[vdW-DF2] yttrium ruthenium silicide (YRuSi) (P-6m2, hexagonal): ΔEf = -0.60 eV per atom
[PBEsol] SrTiP2O8 (P-3): ΔEf = -2.77 eV per atom
[PBEsol] thallium rhodium fluoride (TlRhF6) (R-3, rhombohedral): stiffness matrix element C33 = 71.67 GPa, stiffness matrix element C44 = 36.70 GPa, ν (Hill average) = 0.267, speed of sound (longitudinal, polycrystalline) = 3.102 km s⁻¹, polycrystalline transverse sound velocity = 1.749 km s⁻¹, θD from elastic constants = 241.9 K
[PBEsol] strontium nickel fluoride (SrNiF6) (R-3m, rhombohedral) (remark: doubtful: two programs disagree under PBEsol): εs = 12.1
[r2SCAN+D3(BJ)] Au2InGaTe4 (P1) (remark: doubtful: the cell and its end members may not have kept one structure): AuGaTe2–AuInTe2 mixing energy (P1 endmembers as reference) = -19.60 meV/atom
[EV93] AsAuO4Pb (P-1, triclinic): average high-frequency dielectric constant = 4.463, static refractive index n(0) averaged over directions = 2.112
[PBEsol] magnesium platinum zinc antimonide (MgPt4ZnSb) (P4/mmm, tetragonal): B0 = 168 GPa
[r²SCAN] Y3LuB4 (Cm): cell volume per atom = 18.0 A^3/atom
[PET-MAD-S 1.6 (machine-learned potential)] CN2Ta2Zr (P3m1, trigonal): G_VRH = 123.5 GPa, polycrystalline Young's modulus (Hill) = 314.7 GPa, stiffness matrix element C11 = 380.6 GPa, stiffness matrix element C12 = 140.8 GPa, stiffness matrix element C13 = 170.7 GPa, stiffness matrix element C33 = 370.5 GPa
[r²SCAN] potassium sodium thallium chloride (KNa2TlCl4) (P2/m, monoclinic): directionally averaged hole effective mass (harmonic mean) = 1.400 mₑ
[PET-OMAD-S (machine-learned potential)] CdHgSe2 (P3m1), 2 + 2 superlattice: cell volume per atom = 28.5 A^3/atom
[r²SCAN] intermetallic Nb2WAu2 (I4/mmm, tetragonal): ΔEf = -0.14 eV per atom
[r²SCAN] Cl6Rb2S (Fm-3m, cubic), +1% uniaxial strain along [111]: lattice parameter a = 9.971 Å, density = 2.786 g cm⁻³, mean distance to the closest neighbouring atom = 2.597 Å, shortest bond length from Rb to its first coordination sphere = 3.515 Å, longest Rb bond length in the first coordination shell = 3.546 Å, average lateral strain = -0.206 %
[PBEsol] strontium thorium fluoride (SrThF6) (Fm-3m, cubic): ΔEf = -4.00 eV per atom
[PBEsol] MoPdNi2Ge2 (P4mm) (remark: without LO-TO splitting): highest phonon wavenumber at q = 0 (without LO–TO splitting) = 291 cm-1
[PBEsol] intermetallic Cr2Pd (P4/nmm, tetragonal), at 2 GPa: cell volume per atom = 12.3 A^3/atom
[r2SCAN+D3(BJ)] cadmium indium selenide (I422, tetragonal): cell volume per atom = 26.3 A^3/atom
[PBEsol] Hg6MgSe5Te2 (R3m, rhombohedral) (remark: without LO-TO splitting): highest phonon wavenumber at q = 0 (without LO–TO splitting) = 299 cm-1
[r²SCAN] AlAsGa3Sb3 (Pmm2, orthorhombic), +1.2% biaxial strain in the (100) plane: E_strained − E_unstrained = 3.085 meV/atom, mean biaxial stress (tension positive) = 1.485 GPa
[r2SCAN+D3(BJ)] Ga6SSe5 (P3m1, trigonal) (remark: without LO-TO splitting): highest phonon wavenumber at q = 0 (without LO–TO splitting) = 331 cm-1
[PBEsol] In2Ga2AsSbP2 (Pm), at 0.5 GPa: frequency of the lowest Γ-point optical mode (negative values denote imaginary frequencies) = 41.49 cm-1
[SevenNet-l3i5 (machine-learned potential)] lithium lanthanum sulfide (LiLaS2) (R-3m, rhombohedral): frequency of the lowest Γ-point optical mode (negative values denote imaginary frequencies) = 42.31 cm-1
[PBEsol] La3SbBiAs (C2/c), at 2 GPa: frequency of the lowest Γ-point optical mode (negative values denote imaginary frequencies) = 62.77 cm-1
[r²SCAN] Sc4Nb4SnGe3 (I4mm): theoretical energy band gap = 0.00 eV